Calculated properties

Calculations on RuNiAl2 (P4/mmm) (+1.6% biaxial strain in the (001) plane, other dimensions held) with DFT-PBE yield a density of states within about 0.2 eV of the Fermi level of 0.350 states/eV per atom, a mean Fermi velocity of 5.295 10⁵ m/s, an energy relative to the unstrained cell of 7.732 meV/atom and a mean in-plane stress, positive in tension of 6.014 GPa. Calculations on Li2CuO2 (C2/c) (-1% uniaxial strain along [100]) with SCAN yield a density of states within about 0.2 eV of the Fermi level of 0.440 states/eV per atom. Calculations on TaNbSi2 (R-3m) (at 8 GPa) with WC yield a density of states within about 0.2 eV of the Fermi level of 0.620 states/eV per atom and a mean Fermi velocity of 5.139 10⁵ m/s. With DFT-PBE, we obtain for A15 Nb3Sn (Pm-3n) a density of states within about 0.2 eV of the Fermi level of 1.447 states/eV per atom. With DFT-PBE, we obtain for NbSiC2 (P63mc) a density of states within about 0.2 eV of the Fermi level of 0.407 states/eV per atom. With RPBE, we obtain for Fe2Co3Pt3 (R-3m) a density of states within about 0.2 eV of the Fermi level of 0.942 states/eV per atom, a spin polarisation near the Fermi level of -65.71 % and a largest spin moment on one atom of 2.867 μB. Calculations on B2 PdMn (Pm-3m) with DFT-r2SCAN (remark: not the ground state) yield a density of states within about 0.2 eV of the Fermi level of 0.464 states/eV per atom, a mean Fermi velocity of 7.273 10⁵ m/s, a spin polarisation near the Fermi level of -35.49 %, an elastic constant C11 of 110.0 GPa, an elastic constant C12 of 155.0 GPa and an elastic constant C44 of 79.73 GPa. Calculations on Li3Hf2Ir3B (R3m) with WC yield a density of states within about 0.2 eV of the Fermi level of 0.635 states/eV per atom. With PBE+D3, we obtain for BaSrCd4Si4 (Cm) ((001) plane strained biaxially by +1%) (remark: doubtful) a density of states within about 0.2 eV of the Fermi level of 0.300 states/eV per atom. With DFT-PBE, we obtain for TiNbAl6 (C2/m) a density of states within about 0.2 eV of the Fermi level of 0.329 states/eV per atom. Calculations on Fe5Co3PtNi (Amm2) with LDA (VWN) yield a density of states within about 0.2 eV of the Fermi level of 1.243 states/eV per atom, a spin polarisation near the Fermi level of -13.55 % and a largest spin moment on one atom of 2.521 μB. With PBE+D3(BJ), we obtain for 1T-TiSe2 ((0001) biaxial strain, ε∥ = +3%, ε⊥ = 0) a density of states within about 0.2 eV of the Fermi level of 0.296 states/eV per atom, a mean Fermi velocity of 3.485 10⁵ m/s, an energy relative to the unstrained cell of 15.04 meV/atom and a mean in-plane stress, positive in tension of 3.957 GPa.